Task: estimate the WC result for titanium orthosilicate in F-43m.
Answer: formation energy -2.9 eV per atom